Calculated properties

amorphous HfO2 surface bearing 6.7 OH groups per nm², HfCl4 adsorbed on a full inhibitor layer of 1,2,4-triazole (bound by triazole + OH* → C2H2N3* + H2O; 4.2 per nm²), simulation cell cross-section 1.19 nm² by transition-state theory on ωB97M-V//r2SCAN+rVV10 (remark: not checked against measurements; one patch of a glass that a learned potential made; with estimated vibrations) → Arrhenius Ea for molecular desorption at 250 °C 1.50 eV, decadic logarithm of the molecular desorption rate constant in s⁻¹ at 150 °C 0.3, decadic logarithm of the molecular desorption rate constant in s⁻¹ at 250 °C 3.7, decadic logarithm of the molecular desorption rate constant in s⁻¹ at 350 °C 6.0